First-principles data

According to r2SCAN meta-GGA, CaBeBCN (P4/mbm) has a density of 2.72 g/cm³ and an energy above competing phases of 14 meV/atom. According to r2SCAN meta-GGA, Hf<sub>2</sub>CrC<sub>3</sub> (P6<sub>3</sub>/mmc, #194) has a density of 11.08 g/cm³, an energy above competing phases of 96 meV/atom, a cohesive energy of 7.14 eV/atom and a states at Fermi level of 0.30 per eV per atom.